We ran r²SCAN on NbMoCo₆ in P-6m2, No. 187 and found that its 450 nm reflectance is 68 %, its 550 nm reflectance is 67 %, its 633 nm reflectance is 65 % and its 650 nm reflectance is 65 %.

We ran r²SCAN+rVV10 on Cs₃Tm₁₁Te₁₈ in C2/m, No. 12 and found that its per-atom electron population of the occupied Cs(5p) states is 6.0, its VBM-referenced center of mass of the occupied Cs 5p partial DOS is -8.74 eV, its per-atom electron population of the occupied Tm(5d) states is 1.9, its per-atom electron population of the occupied Te(5s) states is 1.7, its VBM-referenced center of mass of the occupied Te 5s partial DOS is -10.47 eV and its per-atom electron population of the occupied Te(5p) states is 4.6.

We ran r²SCAN on GdB₂C₂ in P4/mbm, No. 127 and found that its single-crystal elastic constant C11 is 506 GPa, its single-crystal elastic constant C12 is 202 GPa, its single-crystal elastic constant C13 is 46.6 GPa, its single-crystal elastic constant C33 is 222 GPa, its single-crystal elastic constant C44 is 95.1 GPa and its single-crystal elastic constant C66 is 190 GPa.

We ran r²SCAN+U on CoMn₂Fe₃(PO₄)₆ in P1, No. 1 and found that its mean Bader atomic volume of cobalt is 7.8 Å^3, its mean Bader atomic volume of manganese is 9.2 Å^3, its mean Bader atomic volume of iron is 7.6 Å^3, its mean Bader atomic volume of phosphorus is 2.8 Å^3 and its mean Bader atomic volume of oxygen is 14.9 Å^3.

When Sr2GaBiP in P21/m is calculated with HSE06, the calculated bandgap is 0.0 eV.

When YRuAsO in P4/nmm, No. 129 is calculated with r²SCAN, the zz component of the Y electric-field-gradient tensor in its principal axis system is 6.30 ×10²¹ V/m², the EFG asymmetry parameter η at the Y site is 0.00, the zz component of the Ru electric-field-gradient tensor in its principal axis system is 4.80 ×10²¹ V/m², the EFG asymmetry parameter η at the Ru site is 0.00, the Ru quadrupolar coupling magnitude is 53.4 MHz and the highest Ru NQR frequency is 16.0 MHz.

When PbB₂S₄ in P2₁/c, No. 14 is calculated with r²SCAN, the shortest B–S distance is 1.90 Å and the shortest Pb–S distance is 2.84 Å.

We ran r²SCAN+rVV10 on FeNb₄V₃Se₂₀ in Pm, No. 6 and found that its Fe 3d partial density of states at the Fermi level per eV per Fe atom is 0.51, its Nb 4d partial density of states at the Fermi level per eV per Nb atom is 0.50, its V 3d partial density of states at the Fermi level per eV per V atom is 0.86 and its Se 4p partial density of states at the Fermi level per eV per Se atom is 0.17.